Compound; Case; Functional; Remark; Internal electric field along the film normal (positive along the polarization) [MV/cm]
a shorted capacitor of wurtzite Al0.67Sc0.33N (0001) between Ti-ended TiB2(0001) electrodes; 8 cation planes thick, ordered alloy with zigzag chains of the rarer cation, AlB2-type TiB2 strained to fit the film, abrupt single-domain model; RPBE on r2SCAN+rVV10 geometries; "not checked against measurements; the electrode is strained by up to 6.8%; sensitive to spin"; 6.1
short-circuited NbN(111)/AlN(0001)/NbN(111) capacitor with a wurtzite film and Nb-terminated electrodes; 8 cation planes thick, rock-salt NbN strained to fit the film, abrupt single-domain model; TASK on r2SCAN+rVV10 geometries; "not checked against measurements; an electrode reconstructed"; -3.1
a shorted capacitor of tetragonal (P4mm) BaTiO3 (001) between Au(001) electrodes; 17 cation planes thick, ending in TiO2, fcc Au strained to fit the film, abrupt single-domain model; LDA on r2SCAN+rVV10 geometries; "not checked against measurements; sensitive to the k-mesh; carriers spilled into the film in r2SCAN+rVV10, so barriers and fields reflect a pinned band edge, not the interface"; -0.4
wurtzite AlN(0001) capacitor with short-circuited Pt(111) electrodes; 8 cation planes thick, fcc Pt strained to fit the film, abrupt single-domain model; RPBE on r2SCAN+rVV10 geometries; "not checked against measurements; an electrode reconstructed"; -0.1
shorted metal-ferroelectric-metal structure of Pca2_1 HfO₂(001) with W-terminated WN(0001) as top and bottom electrodes; 8 cation planes thick, NiAs-type WN strained to fit the film, abrupt single-domain model, polarization counted from cubic fluorite; RPBE on r2SCAN+rVV10 geometries; "not checked against measurements; the electrode is strained by up to 6.7%"; 2.3
tetragonal (P4mm) BaTiO₃(001) sandwiched between short-circuited Pt(001) electrodes; 17 cation planes thick, ending in TiO2, at -3% biaxial strain, fcc Pt strained to fit the film, abrupt single-domain model; r2SCAN+rVV10; "not checked against measurements; a band edge is near the Fermi level in r2SCAN+rVV10, so carriers may spill into the film"; -1.8
zero-bias MIM junction of FE Hf₀.₅Zr₀.₅O₂(001) (Pca2_1) with W(110) on both sides; 8 cation planes thick, ordered alloy, bcc W strained to fit the film, abrupt single-domain model, polarization counted from cubic fluorite, with 1 O added for each outermost cation at its top interface, polarized away from the top interface; r2SCAN+rVV10; not checked against measurements; -1.2
wurtzite GaN(0001) capacitor with short-circuited Pd(111) electrodes; 8 cation planes thick, fcc Pd strained to fit the film, abrupt single-domain model; PBEsol on r2SCAN+rVV10 geometries; not checked against measurements; -1.2
zero-bias MIM junction of FE Hf₀.₅Zr₀.₅O₂(111) (Pca2_1) with Ru(0001) on both sides; 6 cation planes thick, ordered alloy, hcp Ru strained to fit the film, abrupt single-domain model, polarization counted from cubic fluorite, with 1 O added for each outermost cation at its top interface, polarized away from the top interface; r2SCAN+rVV10; not checked against measurements; -4.1
a shorted capacitor of tetragonal (P4mm) BaTiO3 (001) between Ni-ended NiAl(001) electrodes; 17 cation planes thick, ending in TiO2, CsCl-type NiAl strained to fit the film, abrupt single-domain model; RPBE on r2SCAN+rVV10 geometries; "not checked against measurements; carriers spilled into the film in r2SCAN+rVV10, so barriers and fields reflect a pinned band edge, not the interface"; -1.0
a shorted capacitor of wurtzite AlN (0001) between Cr(110) electrodes; 8 cation planes thick, bcc Cr strained to fit the film, abrupt single-domain model; LDA on r2SCAN+rVV10 geometries; not checked against measurements; 4.0
short-circuited HfN(111)/AlN(0001)/HfN(111) capacitor with a wurtzite film and Hf-terminated electrodes; 8 cation planes thick, rock-salt HfN strained to fit the film, abrupt single-domain model; RPBE on r2SCAN+rVV10 geometries; not checked against measurements; 8.9
wurtzite Al₀.₆₇Sc₀.₃₃N(0001) capacitor with short-circuited Al(111) electrodes; 8 cation planes thick, ordered alloy with zigzag chains of the rarer cation, fcc Al strained to fit the film, abrupt single-domain model, with 2/3 N added for each outermost cation at its top interface, polarized toward the top interface; TASK on r2SCAN+rVV10 geometries; "not checked against measurements; an electrode reconstructed"; 0.3
short-circuited TiN(111)/Al₀.₆₇Sc₀.₃₃N(0001)/TiN(111) capacitor with a wurtzite film and Ti-terminated electrodes; 8 cation planes thick, ordered alloy with zigzag chains of the rarer cation, rock-salt TiN strained to fit the film, abrupt single-domain model, with 1/3 N removed for each outermost cation at its top interface, polarized away from the top interface; TASK on r2SCAN+rVV10 geometries; "not checked against measurements; the electrode is strained by up to 5.6%"; 8.5
wurtzite GaN(0001) sandwiched between short-circuited Zr(0001) electrodes; 8 cation planes thick, hcp Zr strained to fit the film, single domain; LDA on r2SCAN+rVV10 geometries; "not checked against measurements; an electrode reconstructed; an interface reacted"; 6.5
short-circuited metal-ferroelectric-metal capacitor of P4mm BaTiO₃(001) with SrO-terminated SrRuO₃(001) as the metal; 17 cation planes thick, ending in TiO2, cubic perovskite SrRuO3 strained to fit the film, abrupt single-domain model, with Zr in place of all the outermost cations at its top interface, polarized away from the top interface; LDA on r2SCAN+rVV10 geometries; "not checked against measurements; a band edge is near the Fermi level in r2SCAN+rVV10, so carriers may spill into the film"; -1.6
a shorted capacitor of wurtzite Ga0.67Sc0.33N (0001) between Al(111) electrodes; 8 cation planes thick, ordered alloy with zigzag chains of the rarer cation, fcc Al strained to fit the film, single domain; RPBE on r2SCAN+rVV10 geometries; "not checked against measurements; an electrode reconstructed; an interface reacted"; 1.3
zero-bias MIM junction of FE Hf₀.₅Zr₀.₅O₂(001) (Pca2_1) with Mo(110) on both sides; 8 cation planes thick, ordered alloy, at +2% biaxial strain, bcc Mo strained to fit the film, abrupt single-domain model, polarization counted from cubic fluorite; LDA on r2SCAN+rVV10 geometries; not checked against measurements; -0.5
shorted metal-ferroelectric-metal structure of Pca2_1 Hf₀.₅Zr₀.₅O₂(001) with Ti-terminated TiN(111) as top and bottom electrodes; 8 cation planes thick, ordered alloy, rock-salt TiN strained to fit the film, abrupt single-domain model, polarization counted from cubic fluorite, with 1/2 F added for each outermost cation at its top interface, polarized toward the top interface; RPBE on r2SCAN+rVV10 geometries; "not checked against measurements; sensitive to spin"; -0.9
tetragonal (P4mm) KNbO₃(001) sandwiched between short-circuited Ag(001) electrodes; 16 cation planes thick, ending in NbO2 below and KO above, fcc Ag strained to fit the film, abrupt single-domain model, polarized toward the top interface; RPBE on r2SCAN+rVV10 geometries; "not checked against measurements; sensitive to the k-mesh; carriers spilled into the film in r2SCAN+rVV10, so barriers and fields reflect a pinned band edge, not the interface"; 3.7
WN(0001)/w-GaN(0001)/WN(0001) junction in short circuit with N termination of both electrodes; 8 cation planes thick, NiAs-type WN strained to fit the film, abrupt single-domain model; RPBE on r2SCAN+rVV10 geometries; "not checked against measurements; an electrode reconstructed"; 0.3
tetragonal (P4mm) BaTiO₃(001) sandwiched between short-circuited V(001) electrodes; 17 cation planes thick, ending in BaO, bcc V strained to fit the film, abrupt single-domain model, polarity named as it started; PBEsol on r2SCAN+rVV10 geometries; "not checked against measurements; the electrode is strained by up to 5.9%; the film lost most of its polarization as it relaxed; carriers spilled into the film in r2SCAN+rVV10, so barriers and fields reflect a pinned band edge, not the interface; rough, as the potential in the film isn't linear"; -0.1
a shorted capacitor of tetragonal (P4mm) PbTiO3 (001) between VN(001) electrodes; 17 cation planes thick, ending in PbO, rock-salt VN strained to fit the film, abrupt single-domain model; r2SCAN+rVV10; "not checked against measurements; the electrode is strained by up to 5.3%; carriers spilled into the film in r2SCAN+rVV10, so barriers and fields reflect a pinned band edge, not the interface"; 0.2
short-circuited metal-ferroelectric-metal capacitor with (001)-oriented Pca21 ZrO₂ and RuAl(110) electrodes; 8 cation planes thick, CsCl-type RuAl strained to fit the film, abrupt single-domain model, polarization counted from cubic fluorite; r2SCAN+rVV10; not checked against measurements; 1.0